DFT results

low-cristobalite SiO2(101) (single-silanol coverage: 4.9 nm⁻²), band of the O-H stretch of weakly hydrogen-bonded OH bonded to Si (one mode per cell) at the reacting site before the step O-SiH2I* + H2O → O-SiH2(OH)* + HI (earlier: SiH2I2 binds at O-H and loses I as HI), 1.6 nm² cell by DFT (PBEsol) (remark: not checked against measurements) => infrared intensity (per cell, field normal to the surface) 180 km/mol